An In atom (neighbours O at 2.09, 2.15, 2.16 and 2.16 Å; nearest metal Zn at 2.91 Å; 1.85 Å from the defect) with the most spin in its sphere at an O vacancy (charge +1; the missing O was bonded to 3 In and 1 Zn; nearest metals In at 1.9 Å, Zn at 2.2 Å, In at 2.5 Å, In at 2.8 Å and In at 2.9 Å) in amorphous InGaZnO4 of low density (5.53 g/cm³) was studied in LAK on r²SCAN geometries (remark: not checked against measurements; a learned potential made the glass; the isotropic part lacks core polarization; this form is never the stable one in HSE06), where its isotropic ¹¹⁵In hyperfine coupling equals 2369 MHz, its principal ¹¹⁵In hyperfine value (smallest in size) equals 2293 MHz, its principal ¹¹⁵In hyperfine value (middle in size) equals 2297 MHz and its principal ¹¹⁵In hyperfine value (largest in size) equals 2516 MHz.